Calculated properties

compound & space group & case & theory & result \\
\hline
LiNiO$_{6}$Br & P312 & - & PW91 & volume 11 Å³/atom \\
YLuO3 & P3m1 & -2% biaxial strain in the (0001) plane & PBE0@PBE & calculated smallest direct gap 6.722 eV \\